First-principles data

Calculations on a neutral As vacancy (next to 3 Al and 1 Ga) in Ga3Al3N4As2 in P3m1 (36-atom cell) with r²SCAN yield a D(E) averaged from about 0.4 eV below to about 0.4 eV above E_F of 0.099 states/eV per atom. With GGA-PBEsol, we obtain for the point defect V_Sn^× in Cr1 O4 Sn1 in I-4m2 (supercell of 30 atoms) a D(E) averaged from about 0.4 eV below to about 0.4 eV above E_F of 0.258 states/eV per atom, a spin polarization around the Fermi energy of 76.11 %, a net spin magnetic moment per cell of 6 Bohr magnetons and a maximum site-projected spin moment of 2.055 Bohr magnetons.